Q: What does r²SCAN molecular dynamics give for the recoil ejection of AlCl from the surface of reconstructed amorphous Al2O3 with OH, then OH replaced by Cl at 5.4 per nm² (kick along the outward normal to the group fragment of 1 Al and 1 Cl as a whole with ligands that it shared with its neighbours, which has 3 Al-O and 1 Cl-Al bonds to the surface and whose Al lies 3.80 Å below the highest atom, 1.11 nm² cell at 0 K, one trajectory after a recoil of 28.84 eV) (remark: a learned potential made the glass)?
A: The rise of the fragment of 1 Al and 1 Cl (at 5.74 fs) is 0.54 Å, the rise of the fragment of 1 Al and 1 Cl (at 11.6 fs) is 1.06 Å, the rise of the fragment of 1 Al and 1 Cl (at 17.66 fs) is 1.55 Å, the rise of the fragment of 1 Al and 1 Cl (at 24 fs) is 2.03 Å, the rise of the fragment of 1 Al and 1 Cl (at 30.71 fs) is 2.50 Å and the rise of the fragment of 1 Al and 1 Cl (at 39.05 fs) is 3.03 Å.